the cubic Al6As8BeZn (211) surface in F-43m was studied in r²SCAN, where its surface energy equals 0.78 J/m2. Within r²SCAN, the (20-21) surface of Mg3Au in P63/mmc is found to have a surface energy of 1.00 J/m2. the cubic PdReZr2 (111) surface in Fm-3m was studied in r2SCAN+rVV10, where its surface energy equals 2.32 J/m2. A (021)-oriented surface of orthorhombic platinum monoboride (PtB) in Cmcm was studied in r²SCAN (remark: perhaps lowered by a distortion), where its surface energy equals 0.60 J/m2. the hexagonal IKO6Sb4 (11-21) surface in P6/mmm was studied in r2SCAN+rVV10, where its surface energy equals 0.18 J/m2. Within r²SCAN, the orthorhombic GePtRh (201) surface in Pnma is found to have a surface energy of 1.59 J/m2. Within r²SCAN, the Laves phase Cu3Mg2Si (10-10) surface is found to have a surface energy of 1.33 J/m2. Within r²SCAN, the marcasite-type iron diphosphide (001) surface (NSP calculation) is found to have a surface energy of 2.00 J/m2. the cubic LiNaPtSb (331) surface in F-43m was studied in r2SCAN+rVV10, where its surface energy equals 0.56 J/m2. Within r²SCAN, the (110) surface of YRh4B4 in P42/nmc is found to have a surface energy of 1.90 J/m2. Within r²SCAN, the delafossite CuO2Rh (01-12) surface is found to have a surface energy of 1.16 J/m2. Within r2SCAN+rVV10, the orthorhombic CaO3PdSr (101) surface in Imm2 is found to have a surface energy of 1.26 J/m2. Within r2SCAN+rVV10, a (11-20)-oriented surface of rhombohedral potassium azide (KN3) in R-3m is found to have a surface energy of 0.24 J/m2. A (001)-oriented surface of tetragonal lead(IV) sulfide (PbS2) in I4/mcm was studied in r2SCAN+rVV10, where its surface energy equals 0.48 J/m2. A (10-11)-oriented surface of hexagonal iridium monoboride (IrB) in P63/mmc (another termination) was studied in PBE, where its surface energy equals 1.96 J/m2. A (10-11)-oriented surface of rhombohedral silver tantalate (AgTaO3) in R-3c was studied in r2SCAN+rVV10, where its surface energy equals 1.32 J/m2. Within r²SCAN, the orthorhombic Cu3Mg5Sb5 (011) surface in Imm2 is found to have a surface energy of 0.70 J/m2. the tetragonal LaPRh (103) surface in I41md was studied in r2SCAN+rVV10, where its surface energy equals 1.47 J/m2. Within r2SCAN+D4, a (001)-oriented surface of monoclinic bismuth tribromide (BiBr3) in C2/m is found to have a surface energy of 0.07 J/m2. Within r²SCAN, the trigonal Au2Mg10Pd9 (10-10) surface in P-3 (another termination) is found to have a surface energy of 1.23 J/m2. Within r2SCAN+rVV10, the CsCl-type LiMg (110) surface is found to have a surface energy of 0.77 J/m2. Within r²SCAN, the (301) surface of WBe12 in I4/mmm is found to have a surface energy of 2.63 J/m2. Within r²SCAN, the trigonal Ga3Ni2 (11-20) surface in P-3m1 (NSP calculation) is found to have a surface energy of 1.41 J/m2. Within r2SCAN+rVV10, a (110)-oriented surface of monoclinic lithium metaarsenate (LiAsO3) in C2/c is found to have a surface energy of 0.60 J/m2.